Calculated properties

When amorphous Si0.77Y0.23O0.81N0.72 is calculated with r²SCAN+rVV10 (remark: a learned potential made the glass; this method failed its lab check; its conductivities tend to be low), the AF thermal conductivity at 300 K is 0.901 W m⁻¹ K⁻¹ and the thermal diffusivity (300 K) is 0.443 mm²/s.
We ran r²SCAN+rVV10 on amorphous Ge35Si26Se39 (at.%) (remark: a learned potential made the glass; this method failed its lab check; its conductivities tend to be low) and found that its AF thermal conductivity at 300 K is 0.223 W m⁻¹ K⁻¹ and its thermal diffusivity (300 K) is 0.152 mm²/s.
When amorphous TiO2–PbO–Nb2O5–SiO2 (36.7 mol% TiO2, 31.1 mol% PbO, 11.1 mol% Nb2O5, 21.1 mol% SiO2) is calculated with r²SCAN+rVV10 (remark: a learned potential made the glass; the cells have voids; this method failed its lab check; its conductivities tend to be low), the AF thermal conductivity at 300 K is 0.634 W m⁻¹ K⁻¹ and the thermal diffusivity (300 K) is 0.311 mm²/s.
We ran r²SCAN+rVV10 on amorphous HfO2–TiO2 (73 mol% HfO2, 27 mol% TiO2) (remark: a learned potential made the glass; this method failed its lab check; its conductivities tend to be low) and found that its AF thermal conductivity at 300 K is 0.895 W m⁻¹ K⁻¹ and its thermal diffusivity (300 K) is 0.343 mm²/s.
We ran r²SCAN+rVV10 on amorphous Sb33Te35Se32 (at.%) (remark: a learned potential made the glass; this method failed its lab check; its conductivities tend to be low) and found that its AF thermal conductivity at 300 K is 0.171 W m⁻¹ K⁻¹ and its thermal diffusivity (300 K) is 0.139 mm²/s.
We ran r²SCAN+rVV10 on amorphous Ge26Si23Te51 (remark: a learned potential made the glass; this method failed its lab check; its conductivities tend to be low) and found that its AF thermal conductivity at 300 K is 0.138 W m⁻¹ K⁻¹ and its thermal diffusivity (300 K) is 0.113 mm²/s.
We ran r²SCAN+rVV10 on amorphous SiO2–Al2O3–CaO (85.1 mol% SiO2, 6.4 mol% Al2O3, 8.5 mol% CaO) (remark: a learned potential made the glass; this method failed its lab check; its conductivities tend to be low) and found that its AF thermal conductivity at 300 K is 0.937 W m⁻¹ K⁻¹ and its thermal diffusivity (300 K) is 0.540 mm²/s.
We ran r²SCAN+rVV10 on amorphous Ge34Si23Se43 (at.%) (remark: a learned potential made the glass; this method failed its lab check; its conductivities tend to be low) and found that its AF thermal conductivity at 300 K is 0.209 W m⁻¹ K⁻¹ and its thermal diffusivity (300 K) is 0.145 mm²/s.
We ran r²SCAN+rVV10 on amorphous La52Al48 oxide (remark: a learned potential made the glass; this method failed its lab check; its conductivities tend to be low) and found that its AF thermal conductivity at 300 K is 0.778 W m⁻¹ K⁻¹ and its thermal diffusivity (300 K) is 0.361 mm²/s.
When amorphous In20Ge6Sb21Se53 (at.%) is calculated with r²SCAN+rVV10 (remark: a learned potential made the glass; this method failed its lab check; its conductivities tend to be low), the AF thermal conductivity at 300 K is 0.205 W m⁻¹ K⁻¹ and the thermal diffusivity (300 K) is 0.148 mm²/s.
We ran r²SCAN+rVV10 on amorphous Si0.88Zr0.12O0.88N0.75 (remark: a learned potential made the glass; this method failed its lab check; its conductivities tend to be low) and found that its AF thermal conductivity at 300 K is 1.04 W m⁻¹ K⁻¹ and its thermal diffusivity (300 K) is 0.514 mm²/s.
When amorphous Ga26Ge40Se34 (at.%) is calculated with r²SCAN+rVV10 (remark: a learned potential made the glass; this method failed its lab check; its conductivities tend to be low), the AF thermal conductivity at 300 K is 0.287 W m⁻¹ K⁻¹ and the thermal diffusivity (300 K) is 0.181 mm²/s.